crystal  system  functional  post-reaction bond distance R(Ta-O) of the newly formed bond [Å]
(-111) surface of monoclinic ZrO<sub>2</sub>, hydroxylated with 4.5 bridging OH per nm²  reaction O-H* + Ta(NMe2)5 → O-Ta(NMe2)4* + HNMe2 (first ligand exchange), lateral cell size 1.33 nm²  r2SCAN+rVV10  1.88